Calculated properties

The (11-20) surface of InGaAsSb in P3m1 (10.7 Å film) was studied in DFT (PBEsol), where its conduction band minimum below the vacuum level equals 4.05 eV.
Within DFT (PBE), cadmium silicon diarsenide(11-20) in R3m (film thickness 8.3 Å) is found to have a conduction band minimum below the vacuum level of 4.52 eV. In experiments on CdSiAs2 (chalcopyrite, I-42d), the electron affinity is 3.85 eV.
Within WC, InYN2(001) in I41/amd (film thickness 9.3 Å) is found to have a conduction band minimum below the vacuum level of 3.59 eV.
Within DFT (PBE), a (001) slab of lutetium(III) nitride (~10 Å thick, outermost Lu replaced by Sc) is found to have a conduction band minimum below the vacuum level of 3.64 eV.
Ge4Si3C(11-20) in R3m (film thickness 3.7 Å) was studied in DFT (PBEsol), where its conduction band minimum below the vacuum level equals 4.32 eV.
Within DFT-LDA, a 2D form of Sb2Cl3I3 in P31m (thickness 1 layer) (remark: doubtful) is found to have a conduction band minimum below the vacuum level of 4.63 eV.
Within PBE+D3(BJ), a 2D form of romarchite (tin(II) oxide) (layer count 2) is found to have a conduction band minimum below the vacuum level of 3.48 eV. Experiment gives SnO (P4/nmm) an electron affinity of 3.8 eV (printed film about 4 nm thick, UPS).
Within DFT (PBEsol), the (100) surface of rutile TiO2 in P42/mnm (11.5 Å film) is found to have a conduction band minimum below the vacuum level of 5.57 eV. When TiO2 (rutile, P42/mnm) is measured, the electron affinity is 3.9 eV (approximate).